In3PAsSb [Cm] | SevenNet-0 (machine-learned potential) | isotropic shear modulus μ (Hill approximation): 13.97 GPa | Hill-averaged Young's modulus: 37.57 GPa | Voigt-Reuss-Hill Poisson ratio ν_VRH: 0.344 | empirically predicted hardness HV: 2.110 GPa | longitudinal acoustic velocity (polycrystalline average): 3.380 km s⁻¹ | transverse acoustic velocity vT in polycrystalline form: 1.647 km s⁻¹
MgWS₄ [#13], -3% biaxial strain in the (100) plane | PET-MAD-S 1.6 (machine-learned potential) | energy relative to the unstrained structure: 14.45 meV per atom | mean in-plane stress σ∥ (positive = tensile): -3.938 GPa
ordered Cd₀.₆Zn₀.₄Se₀.₄Te₀.₆ [#44] | HSE12s | calculated band gap Eg: 1.57 eV
ordered KNa₀.₅Li₀.₅Te [#115] | PBEsol | E_f: -1.00 eV per atom
SmNi2P2 [Fmmm] | r2SCAN | volume per atom: 14.5 Å³/atom
ZrScInAl [#139] | vdW-DF3-opt2 | volume per atom: 20.3 Å³/atom
Li₂MgThTe₄ [#10] | PBEsol | volume per atom: 27.5 Å³/atom
Li2CaOSe [P4/mmm] | LDA | me*: 0.36 m_0
α′-Ag₃In | MS2 | E_f: -0.07 eV per atom
ordered CsAuZn₀.₅Hg₀.₅Te₂ [#21] | TASK | me*: 0.41 m_0
Ti2Mn2AlGa3 [I4mm] | PBEsol | B0: 133 GPa
Zr₃NbO₈ [#215] | HSE06 | average DOS within approximately ±0.4 eV of the Fermi level: 0.371 states/eV per atom
BiInS₃ [#148] | r2SCAN | volume per atom: 24.9 Å³/atom
K₂MgSnSe₄ [#82] | r2SCAN | density: 3.505 g/cm^3 | mean nearest-neighbor separation: 2.738 Å | cell parameter a: 7.560 Å | length of lattice vector c: 8.906 Å | mean distance d_avg of the 4 nearest atoms from the K site: 3.325 Å
Pt4Pd6LiAu [I4/mmm] | vdW-DF (remark: doubtful: it includes the strain energy of another functional's geometry) | E_f: -0.06 eV per atom
TaSn₂ [#140] | HSE06 | E_f: -0.02 eV per atom